DFT results

Q: What does r2SCAN+rVV10 give for polar orthorhombic (Pca21) ZrO₂ with Ca on 6.25% of the cation sites and Nb on 12.5% of the cation sites (stress-free, one quasi-random Zr26Nb4Ca2O64 cell, uniform polarization reversal through the tetragonal structure)?
A: The average displacement of the anions with respect to the cations is 0.558 angstrom and the effective charge of an anion over its travel is -1.98 e.

Task: estimate the r2SCAN+rVV10 result for polar orthorhombic (Pca21) ZrO2 with Sc on 6.25% of the cation sites and V on 6.25% of the cation sites (stress-free, one quasi-random Zr28Sc2V2O64 cell, uniform polarization reversal with oxygen crossing the cation planes, through Pbcm).
Answer: average displacement of the anions with respect to the cations 0.816 angstrom and effective charge of an anion over its travel -2.05 e